Calculated properties

[PET-MAD-S 1.6 (machine-learned potential)] orthorhombic Al2Ge2Se3S (space group No. 42): maximum zone-centre vibrational frequency of the computational cell = 462.1 cm⁻¹
[r²SCAN] rhombohedral In3Al2P4As (space group No. 160): average electron effective mass = 0.12 m0
[SOGGA] Ca2Sn3 (space group Immm): average volume per atom = 28 A^3/atom
[r²SCAN] K3Na6As2P (space group Immm): density ρ = 2.501 g/cm^3, average nearest-neighbor distance = 3.129 Å, lattice parameter a = 5.151 Å, unit-cell parameter b = 7.280 Å, lattice parameter c = 15.44 Å, average distance between P and its 8 nearest neighbours = 3.119 Å
[PBEsol] LiCo2GaO4 (space group I-42m) (remark: not the ground state): formation enthalpy = -1.3 eV atom⁻¹
[vdW-DF-cx] rhombohedral Cu2SnSb (space group No. 160), on the lattice of Au2SnSb (remark: doubtful: a control may not isolate what it is meant to, or may not be quite as described): DOS within ~0.2 eV of EF = 0.467 states/eV per atom, average vF = 6.605 10⁵ m/s
[HISS+SOC] orthorhombic Ga4NP2As (space group No. 25): average volume per atom = 18 A^3/atom
[HSE06] monoclinic Ti4MoWC4 (space group No. 6), +1.5% biaxial strain in the (001) plane, other dimensions held: DOS within ~0.2 eV of EF = 0.218 states/eV per atom, strain energy per atom = 9.751 meV per atom, mean biaxial stress (tension positive) = 8.648 GPa
[r2SCAN+SOC] rhombohedral TiNb4 (space group No. 166): DOS within ~0.2 eV of EF = 1.404 states/eV per atom
[HSE06] monoclinic Li6YLuAs4 (space group No. 12), +3% biaxial strain in the (100) plane, other dimensions held: calculated direct band gap = 0.709 eV, strain energy per atom = 14.44 meV per atom, mean biaxial stress (tension positive) = 4.230 GPa
[PBEsol] BaCuO2 (space group Cmcm): formation enthalpy = -1.7 eV atom⁻¹
[LDA] D019 WCo3 (space group P63/mmc), -2% uniaxial strain along [0001]: DOS within ~0.2 eV of EF = 1.016 states/eV per atom, spin polarization near EF = -0.29 %, largest local magnetic moment (spin contribution) = 0.058 μ_B
[r²SCAN] orthorhombic Ba2AgO3 (space group No. 71): formation enthalpy = -2.0 eV atom⁻¹
[PBEsol] triclinic CdHBr (space group No. 1): lattice parameter a = 3.957 Å, unit-cell parameter b = 3.958 Å, density ρ = 3.964 g/cm^3, average nearest-neighbor distance = 2.052 Å, average distance between Cd and its 4 nearest neighbours = 2.728 Å
[SevenNet-0 (machine-learned potential)] trigonal MgZn3Se2Te2 (space group No. 156), -2.4% biaxial strain in the (0001) plane (remark: without LO-TO splitting): maximum zone-center phonon frequency (no LO-TO splitting) = 290 cm⁻¹
[rev-vdW-DF2] trigonal scandium sesquiselenide (space group No. 164), on the lattice of Sc2S3: calculated direct band gap = 1.649 eV [experiment: unstrained Sc2Se3 (Fddd): band gap 2.13 eV]